At the rev-vdW-DF2 + harmonic transition-state theory level, C outdiffusion at Mo(321) (stepped surface) (1.8 C atoms/nm², from its most stable site up to 2.15 Å deep to that on the surface) shows a log₁₀ rate constant (s⁻¹) at 200 °C of 2.0, a log₁₀ rate constant (s⁻¹) at 300 °C of 4.0 and a log₁₀ rate constant (s⁻¹) at 400 °C of 5.4.